DFT results

gaseous AlF3(NCMe)⁺, doublet, cation of: (acetonitrile)trifluoroaluminium
functional: ωB97X-D3(BJ)
largest F-Al-N angle: 112 degrees